* ZrGeF6 [R3, no. 146]: DFT-r2SCAN net magnetic moment 0.0 μB/atom
* Cs2(N3)(OH) [Pnma, no. 62]: DFT-r2SCAN net magnetic moment 0.0 μB/atom
* Na2Au3Sn [R-3m]: DFT-r2SCAN net magnetic moment 0.0 μB/atom
* KBi(IO3)4 [Cc, no. 9]: r2SCAN+rVV10 net magnetic moment 0.0 μB/atom
* Y5In3 [P6_3/mcm, no. 193]: DFT-r2SCAN net magnetic moment 0.0 μB/atom
* Sr2RuRh3 [R-3m, no. 166]: DFT-PBEsol net magnetic moment 0.2 μB/atom
* MgSb2Te4 [R-3m, no. 166]: DFT-r2SCAN net magnetic moment 0.0 μB/atom
* TiBr2Cl4 [P1, no. 1]: r2SCAN+rVV10 net magnetic moment 0.0 μB/atom